First-principles data

With DFT (PBEsol), we obtain for Zr3Ni16Ru4P6 in Cm, No. 8 a net magnetization of 0.0 μ_B/atom.
With DFT (r2SCAN), we obtain for Ti4Ru5Sb2 in P3m1, No. 156 a net magnetization of 0.0 μ_B/atom.
With rev-vdW-DF2, we obtain for TlCa2SbSe4 in Cmmm, No. 65 a net magnetization of 0.0 μ_B/atom.
Calculations on KNa2Cu3Sb2 in R-3m, No. 166 with r²SCAN+rVV10 yield a net magnetization of 0.0 μ_B/atom.